DFT results

Cd3Hg2S4Te in Imm2, #44, -1.5% isotropic strain within the (100) plane by r2SCAN -> longest distance from Hg to its first shell of neighbours 2.780 Å, strain normal to the (100) plane 1.529 %
Zn2HgAsI3 in Pm, #6, +2.4% isotropic strain within the (010) plane by HSE06 -> longest distance from Hg to its first shell of neighbours 2.509 Å, strain normal to the (010) plane -0.617 %
HgSnSe in Cmme, +2% biaxial strain in the (001) plane by r²SCAN+rVV10 -> longest distance from Hg to its first shell of neighbours 3.500 Å, strain normal to the (001) plane -0.546 %
orthorhombic mercuric oxide by HSE06+D3 -> longest distance from Hg to its first shell of neighbours 2.032 Å
HgZnSeS in Cc, -2.4% uniaxial strain along [010] by HSE06 -> longest distance from Hg to its first shell of neighbours 2.653 Å, mean transverse strain 0.779 %
H2HgNCl in Pmma, #51, +1% uniaxial strain parallel to [010] by HSE06+D3 -> longest distance from Hg to its first shell of neighbours 2.085 Å
CdZn3Hg2S5Se in Cm, #8, +1.2% isotropic strain within the (001) plane by HSE06 -> longest distance from Hg to its first shell of neighbours 2.634 Å, strain normal to the (001) plane -0.950 %